compound, space group, system, method, defect formation energy [eV]
TiCuAl, "P-6m2, hexagonal", "neutral titanium vacancy (V_Ti), 36-atom supercell, referenced to the pure elements", r2SCAN+rVV10, 2.85